Compound  Case  Functional  Remark  Most stable charge state for EF at the valence band maximum of monoclinic HfO2 [e]  Lowest-formation-energy charge state for EF at the conduction band edge of m-HfO2 [e]
oxygen interstitial near the interface between monoclinic HfO2(001) and amorphous SiO2  2.3 Å into the monoclinic HfO2 from interface 2, bonded to 3 Hf at charge 0, bonded to 3 Hf at charge -2  r2SCAN meta-GGA  one site in one model; shallow levels aren't counted; the defect moves or rebonds away from this site; its depth differs with its charge  0.00  -2